Computed values

Q: What does DD-PBE0 on HSE06 geometries give for the (Nb_Hf + N_O) complex in monoclinic HfO2 (charge -1, spin 1/2, on the O site with 4 Hf at a mean 2.20 Å, about C1 symmetry, nucleus: Hf with 7 O at 2.05 to 2.25 Å, 3.44 Å from the atom with the most spin) (remark: hardly checked against measurements for such a metal; the isotropic part lacks core polarization)?
A: The ¹⁷⁷Hf Fermi contact hyperfine interaction is 14.1 MHz and the ¹⁷⁷Hf anisotropic hyperfine parameter b (A∥ = a + 2b) is -0.30 MHz.